With r²SCAN, we obtain for filled skutterudite Co<sub>4</sub>SnSb<sub>12</sub>(211) surface (terminated by a half layer of Sb over Sb) a work function of 4.58 eV.

Calculations on Co4 Ga1 Mn3(101) surface in I4/mmm, tetragonal (terminated by Co over Mn, Co and Mn) with r²SCAN yield a work function of 4.26 eV.

Calculations on Ag1 Ba1 Bi1(0001) surface in P6<sub>3</sub>/mmc, hexagonal (terminated by a half layer of Ba over AgBi) with r²SCAN+rVV10 yield a work function of 1.41 eV.

With r²SCAN, we obtain for the (0001) surface of Y4MgAg2Zn in R-3m (ending in Y over Zn) a work function of 2.76 eV.

Calculations on Au1 Hf2(001) surface in I4/mmm, tetragonal (terminated by a half layer of Au over Hf) with r²SCAN yield a work function of 4.52 eV.

With r²SCAN, we obtain for perovskite SrMoO<sub>3</sub>(111) surface in Pm-3m, cubic (terminated by a half layer of Mo over SrO<sub>3</sub>) a work function of 3.28 eV.

Calculations on Ba6 In2 O1(100) surface in Fm-3m, cubic (terminated by Ba<sub>4</sub>O over Ba) with r²SCAN yield a work function of 2.51 eV.

With r²SCAN, we obtain for the (20-1) surface of VWP4 in Cm (ending in P over P and V) a work function of 5.43 eV.